Computed values

tetragonal SrRh2B2N [No. 139], neutral N vacancy (V_N), 30-atom cell | r2SCAN+SOC | density of states within about 0.4 eV of the Fermi level 0.209 states/eV per atom
hexagonal Hf4C2SbTe [No. 187], Mo incorporated on the Sb sublattice (Mo_Sb), 1 in 4 | PET-OMat-S (machine-learned potential) | substitution energy 2.48 eV
Ti5Ni7 [P-3m1], (10-10) surface, 8.2 Å film | DFT-HSE06 (remark: doubtful: it includes the strain energy of another functional's geometry) | surface energy 2.16 J/m²
monoclinic Ag-Zn-Al compound Ag2Zn3Al2 [No. 12], Ga incorporated on the Al sublattice (Ga_Al), 1 in 8 | r2SCAN+D4 | substitution energy 0.06 eV
hexagonal Pt-Al compound Pt3Al2(0001) slab [No. 194], 6.5 Å film | DFT-HSE06 (remark: doubtful) | work function 4.89 eV
tetragonal palladium(II) selenide [No. 84] | SCAN+rVV10 | density of states within about 0.4 eV of the Fermi level 0.350 states/eV per atom
tetragonal palladium copper phosphide Pd7CuP2(100) slab [No. 139], 7.8 Å film | DFT-r2SCAN | calculated band gap 0.00 eV
monoclinic tungsten titanium oxide WTiO4(001) slab [No. 4], 15.2 Å film | HISS+SOC | ionization potential 6.33 eV
rhombohedral chromium zinc carbide Cr2ZnC(11-20) slab [No. 166], 7.0 Å film | DFT-PBEsol | net magnetic moment 0.43 μB per atom
zinc blende aluminum arsenide(110) slab [No. 216], 4.0 Å film | HSE06@PBE | calculated smallest direct gap 2.925 eV [measured: bulk AlAs (zincblende, F-43m): smallest direct gap = 2.95 eV (300 K)]
rhombohedral Ta-Ir-Co-Al compound TaIrCoAl [No. 160], Zn incorporated on the Al sublattice (Zn_Al), 1 in 8 | DFT-r2SCAN (remark: doubtful) | net spin moment of the cell 0.260 μB | largest spin moment on one atom 1.671 μB
monoclinic tantalum vanadium germanide Ta4VGe3 [No. 15], neutral Ge-on-Ta antisite (Ge_Ta), 32-atom cell | WC | density of states within about 0.4 eV of the Fermi level 0.561 states/eV per atom
rhombohedral nickel tin fluoride NiSnF6 [No. 148], Pt incorporated on the Sn sublattice (Pt_Sn), 1 in 4 | PBEsol+DMFT | largest lasting moment of a d shell in the paramagnet 1.926 μB | largest instantaneous moment of a d shell 1.945 μB
orthorhombic beryllium zinc selenide BeZnSe2 [No. 26] | PET-MAD-S 1.6+D3(BJ) (machine-learned potential) | formation energy -0.88 eV per atom
germanium monosulfide, N incorporated on the S sublattice (N_S) in a sheet, 3.7% N | DFT-HSE06 (remark: doubtful: a missing or small moment may come from starting with too little spin, or none) | calculated widest gap near the Fermi level 2.509 eV | calculated gap between filled and empty levels 0.000 eV
tetragonal scandium zinc germanide ScZn2Ge [No. 123], In incorporated on the Ge sublattice (In_Ge), 1 in 8 | r2SCAN+SOC | density of states within about 0.4 eV of the Fermi level 0.285 states/eV per atom
TaMo7 [R-3m], (10-10) surface, 3.9 Å film | EAM (force field) | surface energy 2.58 J/m²
hexagonal ordered In0.5Ga0.5S0.5Te0.5 [No. 187], Sb incorporated on the Te sublattice (Sb_Te), 1 in 8 | DFT (LDA) (remark: doubtful: the moment doesn't fit the electron count, so bands are partly filled on this k-mesh) | net spin moment of the cell 0.642 μB | largest spin moment on one atom 0.242 μB
orthorhombic yttrium nickelate(001) slab, 7.7 Å film | DFT (LDA) | density of states within about 0.2 eV of the Fermi level 0.419 states/eV per atom | spin polarisation near the Fermi level -15.89 % | largest spin moment on one atom 0.710 μB
Mg2GeO4 [I41/amd], Ni substituting for Mg, 1 in 8 | mBJ | onset of strong absorption (10 per μm) 6.337 eV | reflectance at 589 nm 6.171 % | refractive index at 589 nm 1.661 | extinction coefficient at 589 nm 0.000 | refractive index at 193 nm 1.944 | extinction coefficient at 193 nm 0.169
cubic Sc-Hf-Ir-Cu compound ScHfIrCu(110) slab [No. 216], 6.8 Å film | DFT-PBEsol | work function 3.88 eV
monoclinic indium aluminum antimonide InAl2Sb3 [No. 9] | DFT-r2SCAN | formation energy -0.26 eV per atom
Rb2MgHF3, (100) slab, about 10 Å thick ({100} on the underlying tetragonal axes), with Cs for the outermost Rb | DFT-r2SCAN | calculated smallest direct gap 3.899 eV
tetragonal ordered TaW0.5Mo0.5(110) slab [No. 123], 9.1 Å film | DFT-PBEsol | work function 4.79 eV
orthorhombic Fe-Ru-Al compound FeRuAl6 [No. 31] | r2SCAN-L (remark: doubtful: it includes the strain energy of another functional's geometry) | formation energy -0.39 eV per atom
CsCdBr3 [P63/mmc], neutral Cd vacancy, 30-atom cell, from the pure elements | DFT-r2SCAN | formation energy 4.94 eV
hexagonal Zr-Au-Ga compound ZrAuGa [No. 186] | DFT-HSE06 (remark: doubtful: it includes the strain energy of another functional's geometry) | formation energy -0.69 eV per atom
calcium palladium nickel phosphide CaPdNiP2, (100) slab, about 8 Å thick | DFT-PBEsol | density of states within about 0.2 eV of the Fermi level 0.417 states/eV per atom
cubic Ir-Ga compound Ir7Ga [No. 225], neutral Ga vacancy (V_Ga), 32-atom cell, Ga-rich | OFR2 (remark: doubtful: it includes the strain energy of another functional's geometry) | formation energy 2.20 eV
Ir2AuSi2 [I4/mmm], Sb substituting for Si, 1 in 18 | HISS | density of states within about 0.4 eV of the Fermi level 0.139 states/eV per atom
tetragonal Mo-Pt-Al compound Mo6PtAl [No. 115], neutral Al-on-Pt antisite (Al_Pt), 32-atom cell | OFR2 | density of states within about 0.4 eV of the Fermi level 0.689 states/eV per atom
WZnAl2 [I-4m2], (100) surface, 3.7 Å film | HSEsol | calculated band gap 0.00 eV